First-principles data

* PtSnS3Se (C2/m, monoclinic), Bi substituting for Pt, 1 out of 8: DFT-r2SCAN lattice constant a 12.57 Å, lattice constant b 7.344 Å, lattice constant c 7.354 Å, mean distance from the doped site to its 6 nearest neighbours 2.775 Å, change in volume per atom 1.653 %
* Hf2Ba3O7 (I4/mmm, tetragonal), vanadium substituting for Hf, 1 out of 4: DFT-r2SCAN lattice constant a 4.129 Å, lattice constant c 21.53 Å, mean distance from the doped site to its 6 nearest neighbours 1.986 Å, change in volume per atom -2.623 %
* CoVAs, slab cut parallel to the (110) plane, ~8 Å thick, indexed on the ordered crystal's axes: DFT-PBEsol lattice constant a 3.863 Å, lattice constant b 5.463 Å, mean distance to the nearest neighbour 2.272 Å, height between the outermost atoms 6.093 Å
* MgAl2O4 (Cmcm), Nb substituting for Mg, 1 in 10: DFT-HSE06 lattice constant a 2.784 Å, lattice constant b 9.206 Å, lattice constant c 9.377 Å, mean distance from the doped site to its 6 nearest neighbours 2.228 Å, change in volume per atom 1.146 %
* Al4CO4 (Cmc21), P substituting for Al (site 1 of 3), 6.25% P: DFT-HSE06 lattice constant a 5.824 Å, lattice constant b 8.388 Å, lattice constant c 9.044 Å, mean distance from the doped site to its 4 nearest neighbours 1.888 Å, change in volume per atom -0.989 %
* NbMo3S4Se4 (Cm): r2SCAN+D3(BJ) lattice constant a 12.62 Å, lattice constant b 3.288 Å, lattice constant c 11.40 Å, density 5.869 g/cm³, mean distance to the nearest neighbour 2.455 Å, β of the conventional cell 99.17 °
* In4GaAs2Sb3 (Imm2): DFT-r2SCAN lattice constant a 4.452 Å, lattice constant b 4.465 Å, lattice constant c 31.41 Å, density 5.554 g/cm³, mean distance to the nearest neighbour 2.693 Å, shortest distance between two atoms 2.572 Å
* Sc3RhPt3 (R-3), Zr substituting for Sc, 3.33% Zr: DFT-r2SCAN lattice constant a 12.23 Å, lattice constant c 5.558 Å, mean distance from the doped site to its 8 nearest neighbours 2.782 Å, change in volume per atom 0.204 %
* AlZnFe2 (P4/mmm, tetragonal): DFT-PBEsol lattice constant a 3.624 Å, lattice constant c 3.684 Å
* InZn2Ca2 (P4/mbm, tetragonal), Ag substituting for In, 1 out of 6: DFT-r2SCAN lattice constant a 7.617 Å, lattice constant c 4.162 Å, mean distance from the doped site to its 4 nearest neighbours 3.004 Å, change in volume per atom -0.620 %
* A15 triniobium tin, Sr substituting for Nb, 1 out of 24: DFT-r2SCAN lattice constant a 5.350 Å, mean distance from the doped site to its 14 nearest neighbours 3.227 Å, change in volume per atom 2.576 %
* Ni4RhNb (F-43m, cubic), Pd substituting for Rh, 1 out of 4: DFT-r2SCAN lattice constant a 6.606 Å, mean distance from the doped site to its 16 nearest neighbours 2.779 Å, change in volume per atom 0.352 %
* IrMgGe (P4/nmm, tetragonal): DFT-r2SCAN lattice constant a 4.102 Å, lattice constant c 6.112 Å, density 9.338 g/cm³, mean distance to the nearest neighbour 2.598 Å, shortest distance between two atoms 2.530 Å
* Rh2Sc3, slab cut parallel to the (0001) plane, slab thickness of about 11 Å: DFT-PBEsol lattice constant a 4.463 Å, mean distance to the nearest neighbour 2.682 Å, height between the outermost atoms 9.078 Å
* ZnCu2CaBa2O6 (P4/mmm, tetragonal): DFT-r2SCAN lattice constant a 3.856 Å, lattice constant c 12.48 Å
* ordered Hf0.5Ti0.5C (R3m, rhombohedral), B substituting for C (site 7 of 8), 4.17% B-doped: DFT-r2SCAN lattice constant a 3.186 Å, lattice constant c 62.15 Å, mean distance from the doped site to its 6 nearest neighbours 2.298 Å, change in volume per atom 0.437 %
* In2La6Sb (P-62m, hexagonal): DFT-r2SCAN lattice constant a 8.800 Å, lattice constant c 4.550 Å, density 6.448 g/cm³, mean distance to the nearest neighbour 3.333 Å, shortest distance between two atoms 3.228 Å
* CdK2Cl4 (C2/m, monoclinic): DFT-r2SCAN lattice constant a 12.94 Å, lattice constant b 4.031 Å, lattice constant c 8.283 Å
* SnCdCu2Te4 (I-42m, tetragonal), Ta substituting for Cu, 1 out of 8: DFT-r2SCAN (remark: doubtful: the k-mesh, or the interpolation on it, may be too coarse) lattice constant a 6.302 Å, lattice constant c 12.58 Å
* B1 aluminum nitride, Mn substituting for Al, 1 out of 16: DFT-r2SCAN lattice constant a 4.053 Å, mean distance from the doped site to its 6 nearest neighbours 2.071 Å, change in volume per atom 1.128 %
* Co2MnGe (Fm-3m, cubic), As substituting for Mn, 12.5% As-doped: DFT-r2SCAN lattice constant a 5.706 Å, mean distance from the doped site to its 8 nearest neighbours 2.408 Å, change in volume per atom 1.115 %
* AlTa2C MAX phase (P63/mmc, hexagonal), Li substituting for Ta, 1 out of 16: DFT-r2SCAN lattice constant a 3.077 Å, lattice constant c 13.92 Å, mean distance from the doped site to its 3 nearest neighbours 2.139 Å, change in volume per atom -0.135 %
* Ni5Co (Cmmm, orthorhombic), Au substituting for Ni (site 2 of 3), 1 out of 30: DFT-PBEsol lattice constant a 3.491 Å, lattice constant b 10.49 Å, lattice constant c 3.473 Å, mean distance from the doped site to its 12 nearest neighbours 2.536 Å, change in volume per atom 1.938 %
* PtIr2 (P-3m1, trigonal): DFT-r2SCAN lattice constant a 2.744 Å, lattice constant c 6.702 Å